Calculated properties

RPBE gives Ni diffusion along the Σ5 (210)[001] symmetric tilt grain boundary in fcc Cu (remark: the same calculation in r2SCAN missed its lab check) a diffusion activation energy along [1-20], including any defect formation of 0.81 eV. DFT (r2SCAN) predicts that a C-on-Si substitution in pentamolybdenum trisilicide (Mo5Si3) (I4/mcm) (Wyckoff position 8h, occupied by Si) has a defect relaxation volume (192-site supercell) of -6.1 Å^3, a d_min(defect–Mo) of 2.29 angstrom, an off-center displacement of the C defect atom of 0.52 angstrom and a Bader charge of the C defect atom of -1.33 e. HSE06 on r2SCAN+rVV10 geometries gives Hf0.5Zr0.5O2 (polar orthorhombic Pca2₁) doped with Sc on 6.25% of the cation sublattice and charge-balanced by vacancies on 1.56% of O sites ((001) layer, 0% biaxial strain, one quasi-random Hf15Zr15Sc2O63 structure, lowest polarization-inversion path found with no constraint on the path, 32 formula units) (remark: not checked against measurements; the path passes a structure below both polar states) a ferroelectric switching barrier of 34.3 meV per formula unit. r2SCAN+rVV10 predicts that the reaction Al-O + NH3 → Al-NH2 + H-O of one molecule with one Al-O bond in HfAl2O5 (amorphous) (in the product formed at one 1.8 Å bond chosen for its low-lying saddle point, between the attacked Al (bonded to 4 O) and the leaving O (bonded to 3 Al, at 120° and 131° to the bond)) (remark: a learned potential made the glass; other bonds change too) has a Bader charge on Al at the site of attack of 2.49 e, a Bader charge of the leaving oxygen of -1.51 e, an AIM charge on the nitrogen atom from the reactant molecule of -1.65 e and a net Bader charge on the transferring H of 0.64 e. scalar-relativistic r2SCAN predicts that an isolated neutral S–Rh atom pair (lowest-energy spin-unrestricted solution found) has a difference between the numbers of majority- and minority-spin electrons at 1.3 Å of 3, a difference between the numbers of majority- and minority-spin electrons at 1.4 Å of 3, a difference between the numbers of majority- and minority-spin electrons at 1.5 Å of 3, a difference between the numbers of majority- and minority-spin electrons at 1.6 Å of 3, a difference between the numbers of majority- and minority-spin electrons at 1.8 Å of 3 and a difference between the numbers of majority- and minority-spin electrons at 2 Å of 3. DD-RSH-CAM gives a Zr-on-Si substitution in disilicon dinitride oxide (Si2ON2) (Cmc2_1) a highest thermodynamically stable charge state of 1 e. HSE06-D3(BJ)//r2SCAN+rVV10 with a ωB97M-V cluster correction predicts that the etch step (*Ge)(*Si)(*SiCl)GeCl + HCl(g) → (*Ge)(*Si)GeCl2 + *SiHCl (HCl breaking the Ge-Si dimer bond) on (2×1) Si0.5Ge0.5(100) with one chlorine atom chemisorbed on each atom of the surface dimers (at the Ge that starts bonded to Cl at 2.16, Si at 2.41, Si at 2.47 and Ge at 2.44 Å, whose 2.47 Å bond breaks, 1.22 nm² cell) (remark: r2SCAN+rVV10 missed its lab check on barriers; a lower path may exist; one random arrangement of the alloy) has an activation barrier relative to the adsorbed reactants of 2.17 eV, a relative TS energy (separated reactants = 0) of 2.01 eV, a reverse activation energy of 1.97 eV and a ΔE‡_overall (maximum of Ej − Ei with state j after state i) of 2.17 eV. DD-RSH-CAM predicts that a F-on-S substitution in zincblende cadmium sulfide (remark: this method missed its lab check) has a highest thermodynamically stable charge state of 1 e and a lowest stable charge state q of 0.00 e. rev-vdW-DF2 gives an ordered monolayer of the alcohol C8H18O (R-OH → RO* + ½ H2, R = octyl) on bare Ru(0001) (4.54 molecules per nm², 2 per cell) (remark: this kind of calculation missed its lab check) a SAM thickness (uncoated surface's top atom to molecules' top atom, H atoms excluded) of 9.7 angstrom. ωB97M-V//ωB97X-D3(BJ) predicts that the gas-phase dissociation HfCp2Me⁻ → HfCpMe + Cp⁻ (remark: not checked against measurements; spin-contaminated; more diffuse functions might bind the anion more) has an energy change on dissociation at 0 K of 2.98 eV. HSE06 on r2SCAN+rVV10 geometries predicts that Hf0.5Zr0.5O2 (polar orthorhombic Pca2₁) doped with Cr on 6.25% of the cation sublattice and charge-balanced by vacancies on 1.56% of O sites (σ = 0, one Hf15Zr15Cr2O63 SQS supercell, coherent polarization reversal with polar/spacer layer exchange) (remark: not checked against measurements; the band's highest image may be no saddle; may be too low, as this method's own top may lie elsewhere; another path to the same state is lower) has a ferroelectric switching barrier of 33.5 meV per formula unit. r2SCAN with HSE06 band edges gives a S-on-O substitution in rutile tin dioxide (remark: an unsure finite-size correction; the host's gap may be too narrow) a (4+/6+) level relative to the valence band maximum of 0.94 eV, a (4+/6+) level's depth below the conduction band minimum of 1.91 eV, a (0/4+) level relative to the valence band maximum of 1.27 eV and a (0/4+) level's depth below the conduction band minimum of 1.58 eV. hybrid DFT (HSE06) predicts that Cr on Ga's site in InGaZnO4 (P2/m) (Ga and Zn ordered in rows, charge 0, spin 3/2, about Cs symmetry, nucleus: Zn with 4 O at 1.98 to 2.01 Å, 3.35 Å from the atom with the most spin, mean of 2 alike) has a ⁶⁷Zn quadrupolar coupling constant CQ of -5.89 MHz, an EFG asymmetry (Vxx − Vyy)/Vzz of 0.43, a Voronoi spin population of the atom of 0.003 electrons, a PAW-sphere s spin population of the atom of 0.002 electrons and a p contribution to the site's PAW-sphere spin magnetisation of 0.001 electrons. r2SCAN+rVV10 gives a single Al adatom on monolayer MoS2 under 1.5% of biaxial tension (remark: may depend on the cell and k-mesh) a distance to the closest S atom at the energetically most favorable site of 2.56 angstrom, a height above the topmost atom of the clean surface at the most stable adsorption site of 1.74 angstrom, a QTAIM (Bader) charge at the minimum-energy site of 1.02 e and an adatom spin moment magnitude (Hirshfeld) at the preferred adsorption site of 0.01 μ_B. DD-PBE0 on HSE06 geometries gives In at a substitutional site next to Zn at a substitutional site in diamond cubic silicon (Fd-3m) (charge 0, spin 1/2, about Cs symmetry, nucleus: Si with 4 Si at 2.35 to 2.36 Å, 3.78 Å from the atom with the most spin, mean of 2 alike) (remark: the cell is far too small for this state; the isotropic part lacks core polarization) an isotropic part of the ²⁹Si hyperfine tensor of -2.45 MHz and an axial component b of the ²⁹Si hyperfine tensor (A∥ = a + 2b) of -1.93 MHz. r2SCAN + transition-state theory predicts that oxygen vacancy in amorphous In–Ga–O (In:Ga = 3:1) (180-atom model no. 2) (remark: a learned potential made the glass; not checked against measurements) has a log10 D (cm²/s) at 100 °C, q = +2 of -21.5, a log10 D (cm²/s) at 200 °C, q = +2 of -17.3, a log10 D (cm²/s) at 300 °C, q = +2 of -14.6 and a log10 D (cm²/s) at 400 °C, q = +2 of -12.6. DFT-PBEsol predicts that an isolated Al adatom on clean m-HfO2(-111) (unreacted with the surface) (remark: the same calculation in r2SCAN+rVV10 missed its lab check; rests on an intact structure that is metastable against reacting with the surface) has an atomic binding energy to the surface, referenced to the atom in vacuum (positive if bound) of 2.38 eV. DFT (r2SCAN) gives wurtzite Al0.67Sc0.33N with 2.08% Ca on the cation sublattice and 2.08% O on the anion sublattice (stress-free, Al31Sc16CaN47O SQS supercell, one configuration) (remark: not checked against measurements) an a lattice parameter of 3.280 angstrom and a lattice constant c of 5.008 angstrom. RPBE gives substitutional Mg on the Ni site at the 1/2⟨110⟩ edge dislocation in nickel (Ni) (Fm-3m) (b = 1/2⟨110⟩, ξ ∥ ⟨112⟩, (111) glide plane, defect repeated periodically every 8.7 Å along the line) a nearest-neighbor distance of Mg at the dislocation core of 2.5 angstrom, a Löwdin atomic charge of Mg at the dislocation core of 1.03 e, a Hirshfeld magnetic moment of Mg at the dislocation core of 0.05 μ_B, a distance r from the core center, most stable site of 2.9 angstrom and an excess Voronoi volume of its most stable site in the clean dislocation core of 6.3 %. DD-PBE0 + transition-state theory with r2SCAN prefactors predicts that interstitial H in amorphous In-Ga-Zn oxide (In:Ga:Zn = 5:1:3) (mean over sites) (remark: a learned potential made the glass; not checked against measurements; in r2SCAN it would probably ionise first at some sites; a larger cell would probably lower r2SCAN's barrier at some sites) has a log10(rate/s⁻¹) at T = 100 °C, metal-bound H hopping to another metal by the lowest-barrier path, charge -1 of 2.7, a log10(rate/s⁻¹) at T = 250 °C, metal-bound H hopping to another metal by the lowest-barrier path, charge -1 of 5.7 and a log10(rate/s⁻¹) at T = 400 °C, metal-bound H hopping to another metal by the lowest-barrier path, charge -1 of 7.3. BEEF-vdW on rescaled rev-vdW-DF2 geometries predicts that W-doped stepped Mo(321) (one dopant atom on the Mo site 0.7 Å below the surface) (remark: the same calculation in rev-vdW-DF2 missed its lab check on pure metals) has an energy to replace one molybdenum atom with tungsten using the elemental solids as reservoirs of 0.19 eV and an energy change on moving the impurity to this site from an equivalent site 4.0 Å below the surface of 0.18 eV. PBEsol on rescaled r2SCAN geometries predicts that a freestanding (111) thin film (t = 0.71 nm) of silver (Ag) (Fm-3m) (conduction along [10-1] at 300 K, 3 atomic planes thick) (remark: not checked against measurements) has a G_ball/W (ΔEF = -0.2 eV) of 8.57 G₀/nm, a G_ball/W (ΔEF = -0.1 eV) of 8.74 G₀/nm, a G_ball/W (ΔEF = +0.1 eV) of 9.17 G₀/nm and a G_ball/W (ΔEF = +0.2 eV) of 9.11 G₀/nm. r2SCAN+rVV10 gives Mo(CO)6 adsorbed on a full inhibitor layer of bis(dimethylamino)dimethylsilane (bound by SiMe2(NMe2)2 → SiC4H12N* + C2H6N*; 1.3 per nm²), less one molecule per cell, on clean W(110) surface (surface cell area 1.48 nm²) (remark: the adsorbed molecule has taken so much charge that it has all but reacted) a nearest-neighbour distance from the molecule's C to surface W of 2.06 angstrom, a z(Mo, precursor) − z(top heavy atom, undisturbed layer) of -1.0 angstrom and a Bader charge of the adsorbate of -3.35 e. B2GP-PLYP-D3(BJ)//ωB97X-D3(BJ) gives dissociative electron capture by Rh(CO)(PF3) in the gas phase giving Rh(CO) + PF3⁻ (remark: not checked against measurements) a thermochemical threshold at 0 K of 1.98 eV.